Compound	Symmetry	System	Method	Remark	Result
Ni(PF3)4* dissociation to Ni(PF3)3* and PF3* on Al–Ni-terminated NiAl(110) with an adlayer of 12.2 Al atoms nm⁻²	-	lateral cell area: 1.64 nm²	harmonic transition-state theory on r2SCAN+rVV10//rev-vdW-DF2	the same calculation in rev-vdW-DF2 missed its lab check on clean surfaces' barriers; may be too fast, as any rise to the separated fragments isn't counted	log10 of the forward rate constant in s⁻¹ at 200 °C 0.2; log10 of the forward rate constant in s⁻¹ at 300 °C 2.4; log10 of the forward rate constant in s⁻¹ at 400 °C 3.9; log10 γ at 300 °C, γ = reaction probability per gas-surface collision -11.0
zb-GaN:Zn,Hf with Zn on 4.17% and Hf on 4.17% of cation sites	-	fully relaxed Ga44Zn2Hf2N48 supercell, one special quasi-random structure	r2SCAN+rVV10	-	V per cation 22.97 Å3
TiAlN2	I41/amd	Ag migration by the vacancy mechanism, an ordered alloy, on N's site, paired with a vacancy of N	RPBE on r2SCAN geometries	the same calculation in r2SCAN missed its lab check	Ea for diffusion at constant cv 2.20 eV
Re at the Σ13 (431) symmetric tilt grain boundary about [-111] in bcc Mo	-	solute on the Mo site 2.9 Å away from the interface plane, boundary area of 1.01 nm² per solute atom	DFT-r2SCAN	this method missed its lab check	energy of the segregated solute minus that of the solute on a substitutional site in bulk Mo -0.08 eV
Si0.5Ge0.5(100)-(2×1) bearing one H on each dimer atom, following adsorption of 1.6 HF per square nanometre	-	A = 1.23 nm² per surface cell	rev-vdW-DF2//r2SCAN+rVV10	a rebuilt layer, which a real surface needn't reach; one random arrangement of the alloy; r2SCAN+rVV10 missed its lab check on level shifts	vacuum potential energy step change from the unmodified surface, relative to the deep-slab potential 0.19 eV
AlMe3 adsorbed on amorphous Si3N4 with 4.3 NH2 and 4.3 NH per nm²	-	associative (non-dissociative) adsorption at 0.86 nm⁻²	HSE06-D3//r2SCAN+rVV10	not checked against measurements; one small patch, and a learned potential made the glass; the surface is metastable, as it has a lower form	E_ads (vs. ½ Al2Me6) -1.26 eV
SiOCH model surface of methylated a-SiO2 (2.8 Si-CH3/nm², 1.4 OH/nm²)	-	reaction C-H* + RuO4 → C-(RuO4·H)* at a full inhibitor layer of butyltrihydroxysilane (bound by Si(nBu)(OH)3 → SiC4H11O3* + H*; 2.8 per nm²), 10 Pa gas pressure, 1.45 nm² cell	transition-state theory on optB88-vdW//r2SCAN+rVV10	not checked against measurements; an unconfirmed saddle; one patch of a glass that a learned potential made; the slab may have a lower form; with estimated vibrations	log10 of the net turnover frequency in s⁻¹ at 150 °C, neglecting competing reactions -11.1; log10 of the net turnover frequency in s⁻¹ at 250 °C, neglecting competing reactions -9.0; log10 of the net turnover frequency in s⁻¹ at 350 °C, neglecting competing reactions -8.0
orthorhombic (Pca2_1) Hf0.5Zr0.5O2(111) ferroelectric capacitor with Ru(0001) electrodes at zero bias	-	6 cation planes thick, ordered alloy, hcp Ru strained to fit the film, abrupt single-domain model, polarization counted from cubic fluorite, with Al in place of all the outermost cations and 1/2 O removed for each outermost cation at its top interface, polarized away from the top interface	HSE06 band edges on the r2SCAN+rVV10 line-up	this method missed its lab check	electron SBH at the interface on the tail side of the polarization vector 2.37 eV; electron SBH at the interface on the head side of the polarization vector 2.41 eV; hole SBH at the interface on the tail side of the polarization vector 3.35 eV; p-type SBH (polarization into the interface) 3.31 eV
Si(100)-(2×1):H,OH (one of each per dimer, OH at the same end of every dimer in a row)	-	band of the rock of CH3 bonded to C (mixed with the N-C stretch of CH2 bonded to C and N; the 2nd highest in wavenumber of 3 such; 3 modes per cell) at the reacting site after the step O-H* + Hf(NEtMe)4 → O-Hf(NEtMe)3* + HNEtMe, A_cell = 1.2 nm²	DFT-PBEsol	the product may have lower forms	intensity-weighted band centre (harmonic) 881 1/cm
missing O atom near the interface of amorphous HfO2 with amorphous SiO2	-	d = 2.7 Å from interface 1 into a-HfO2, local coordination 3 × Hf	DFT-HSE06	one site in one model	net spin magnetic moment in charge state 0 0.00 μB; closest Hf–Hf distance across the vacancy at charge 0 3.41 Å
gaseous ZnEt2(NHMe2)	-	name: (dimethylamine)diethylzinc	r2SCAN-D4//ωB97X-D3(BJ)	not checked against measurements	vertical IE 7.48 eV; adiabatic ionization energy 6.77 eV
reaction Pt(CH3)2(cod)* → Pt(CH2)(CH3)(cod)* + H* on Si-terminated PtSi(011) (axes b < a < c)	-	cod: 1,5-cyclooctadiene	r2SCAN+rVV10//rev-vdW-DF2	this method puts whole depositions too far uphill	reaction energy with each species adsorbed separately -1.11 eV
RuF4 adsorbed on Al-terminated RuAl(100)	-	-	detailed balance with unit sticking on RPBE//rev-vdW-DF2	the same calculation in rev-vdW-DF2 missed its lab check on binding energies	lg(k_des/s⁻¹) at T = 200 °C -56.2; lg(k_des/s⁻¹) at T = 300 °C -43.1; lg(k_des/s⁻¹) at T = 400 °C -34.0
breakup of the free negative ion SnHI2⁻ into SnHI⁻ and I fragments	-	-	ωB97M-V//ωB97X-D3(BJ)	not checked against measurements	dissociation energy at 0 K 3.05 eV
gas-phase reaction ScEt3 → ScHEt2 + C2H4	-	-	transition-state theory on r2SCAN-D4//PBE0-D3(BJ)	not checked against measurements; the saddle lies below the separated products	log10 k_uni (s⁻¹) in the high-pressure limit at 200 °C 3.5; log10 k_uni (s⁻¹) in the high-pressure limit at 300 °C 5.2; log10 k_uni (s⁻¹) in the high-pressure limit at 400 °C 6.3
Pca2_1 Hf0.5Zr0.5O2 (111) slab in vacuum (5 cation layers)	-	c as the polar axis, Hf and Zr alternating plane by plane, 45 Å² slab cell carrying 1 added Cl⁻ on its positive face and the same number of added H⁺ on its negative face	r2SCAN+rVV10	the same calculation in HSE06 missed its lab check; sensitive to the arrangement of H; the k-mesh can miss a band edge	depth of the bulk valence band maximum below the vacuum level of the positive polar face 7.87 eV; ionization energy (IE) from the bulk VBM at the face with negative polarization charge 6.44 eV
SnLiS2	R-3m	relaxed using the r2SCAN functional	DFT-r2SCAN	the lattice has imaginary phonons at 295 K in one or more functionals	average Fermi velocity 5.20 ×10⁵ m/s
AlIr	Pm-3m	suspended (110)-oriented film, 0.85 nm in thickness,, [1-10] transport, 4 ML slab, 300 K	PBEsol on rescaled r2SCAN geometries	not checked against measurements	conductance per unit width in the ballistic limit (Fermi energy shifted by -0.2 eV) 7.44 G₀/nm; conductance per unit width in the ballistic limit (Fermi energy shifted by -0.1 eV) 6.87 G₀/nm; conductance per unit width in the ballistic limit (Fermi energy shifted by +0.1 eV) 6.13 G₀/nm; conductance per unit width in the ballistic limit (Fermi energy shifted by +0.2 eV) 5.64 G₀/nm
a-InGaZnO4 at a low density of 4.75 g/cm³	-	O atom (bonded to 1 In, 1 Ga and 1 Zn; 3.17 Å from the defect) at an O vacancy holding one H (charge +1; as H on metal; the missing O was bonded to 2 In and 1 Ga; nearest metals Ga at 1.7 Å, In at 2.0 Å, In at 2.4 Å, Ga at 3.3 Å and Zn at 3.8 Å)	LAK on r2SCAN geometries	such values missed their lab check; a learned potential made the glass	NQCC C_Q for ¹⁷O 4.63 MHz
aqueous conversion of [Ta(O2)(OH)4(H2O)]⁻ (distorted pentagonal bipyramidal, singlet, ligand bound by 2 O) to [TaO(O2)(OH)2(H2O)]⁻ (octahedral, singlet, ligand bound by 2 O)	-	balanced by liquid water; ligand, in any protonation state: peroxide	r2SCAN-D4/SMD//B3LYP-D4 with no outer waters	not checked against measurements	change in standard Gibbs free energy at 25 °C 11.6 kJ/mol
reaction Al(N(CH3)2)2(iPr-amd)* → Al(N(CH3)2)2* + iPr-amd* on Al/Co-terminated CoAl(110)	-	iPr-amd: N,N'-diisopropylacetamidinate	r2SCAN+rVV10//rev-vdW-DF2	the same calculation in rev-vdW-DF2 missed its lab check; the slab's lower magnetic state isn't used	energy barrier for the surface reaction from the adsorbed initial state 0.00 eV; transition-state energy referenced to the vapor-phase reactant -2.07 eV
HfAs2	Pnma	r²SCAN geometry, b < a < c setting	DFT-r2SCAN	-	average Fermi velocity 4.89 ×10⁵ m/s
the gas-phase reaction ZnCl(NCO) → ZnCl + NCO	-	-	PBE0-D3(BJ)	not checked against measurements	bond-breaking enthalpy at 298 K 408.7 kJ/mol; entropy of reaction, ΔS_rxn (T = 298 K, P = 1 bar) 149 J/(mol K)
ZrO2 (Pca2₁)	-	(001) film, +2% biaxial strain, homogeneous switching via Pbcm with O crossing the cation planes	HSE06 on r2SCAN+rVV10 geometries	not checked against measurements	ferroelectric switching barrier 180.5 meV per formula unit